Simulation summary

Compound & Symmetry & System & Theory & Result \\
\hline
Hg3Ru2Y & P6/mmm, hexagonal & on the lattice of YRu2Zn3 & PET-OMat-S (machine-learned potential) & G_VRH 86.56 GPa; polycrystalline Young's modulus (Hill) 237.4 GPa; elastic constant C11 368.6 GPa; elastic constant C12 256.4 GPa; elastic constant C13 254.1 GPa; elastic constant C33 549.4 GPa \\
ordered MgBeS1.5Te0.5 & Pmmm, orthorhombic & - & DFT-r2SCAN & mean atomic volume 17.2 Å³/atom \\